{"formula": "2H-WS2 (P63/mmc) with Se on 2.08% of the S sites (7.7×10²⁰ cm⁻³)", "case": "bulk layered crystal, periodic array of neutral dopants, at the undoped r2SCAN+rVV10 lattice, no spin-orbit coupling", "xc": "HSE06 on r2SCAN+rVV10 geometries", "remark": "not checked against measurements", "height of the conduction valley at 0.25 of the K-to-H distance above the conduction band minimum in the pristine host [eV]": 0.122, "shift on doping of the conduction valley located 0.25 of the way from K to H relative to the conduction band minimum [eV]": 0.025}
{"formula": "2H-WSe2 (space group P63/mmc) with Te replacing 1% of the Se atoms (3.2×10²⁰ cm⁻³)", "case": "non-SOC calculation, bulk layered phase, ordered array of charge-neutral dopants, undoped lattice constants from r2SCAN+rVV10", "xc": "LAK on r2SCAN+rVV10 geometries", "remark": "not checked against measurements", "height of the conduction valley at 0.25 of the K-to-H distance above the conduction band minimum in the pristine host [eV]": 0.260, "shift on doping of the conduction valley located 0.25 of the way from K to H relative to the conduction band minimum [eV]": 0.006, "K valley depth below the valence band maximum (undoped host) [eV]": 0.223, "Δ(E_VBM − E_K) of the valence valley at K on doping [eV]": -0.006}